First-principles data

With PBEsol, we obtain for Si: silicon with 2 B and 1 N added, and 2 Si removed, in charge state −1, structure a050c0 an energy from the start of -1.90 eV.

Calculations on Cu: the Cu(111) surface with 1 Cu, 2 O and 1 S added, structure 16718a with PBEsol yield an energy from the start of -0.87 eV.

With PBEsol, we obtain for the (10−10) surface of GaN after addition of 1 oxygen and 3 hydrogen atoms (geometry 401238) an energy from the start of -0.70 eV.

Calculations on HfO2: monoclinic HfO2 with 2 O added, in charge state −2, structure 3f228e with PBEsol yield an energy from the start of -0.28 eV.

With PBEsol, we obtain for ZrO2: monoclinic ZrO2 with 1 C, 1 N and 1 H added, and 1 O removed, structure c9f09f an energy from the start of 0.25 eV.

Calculations on Al2O3: α-Al2O3 with 1 Hf and 1 Mg added, and 3 Al removed, in charge state −1, structure 9125c4 with PBEsol yield an energy from the start of -0.20 eV.

Calculations on SiC: 4H-SiC with 1 N and 1 H added, structure fb60a1 with PBEsol yield an energy from the start of -0.95 eV.

With PBEsol, we obtain for Ge: the Ge(001) surface with 1 Cl, 1 Ge, 1 S and 2 H added, structure 3ece2c an energy from the start of -2.93 eV.

Calculations on BN: monolayer hexagonal BN with 1 Al and 4 C added, and 1 B removed, structure bc7719 with PBEsol yield an energy from the start of -0.41 eV.

Calculations on MoSe2: monolayer MoSe2 with 1 F, 2 Mo, 1 O and 2 H added, structure 95dfd4 with PBEsol yield an energy from the start of -1.54 eV.

With r2SCAN meta-GGA, we obtain for TiN: the TiN(001) surface with 1 N, 1 O and 2 H added, structure 8fda52 an energy from the start of -0.61 eV.

With PBEsol, we obtain for InAs: InAs with 4 As added, in charge state +1, structure e393ae an energy from the start of 1.21 eV.

With PBEsol, we obtain for MoS2: monolayer MoS2 with 1 Cl, 1 N and 1 H added, and 1 S removed, structure 6eef51 an energy from the start of -5.61 eV.

With PBEsol, we obtain for SiO2: α-quartz with 1 N and 2 Si added, and 1 O removed, in charge state −1, structure efda2a an energy from the start of -6.08 eV.

Calculations on Ru: the Ru(0001) surface with 3 N and 3 H added, and 1 Ru removed, structure 48d00b with PBEsol yield an energy from the start of 0.87 eV.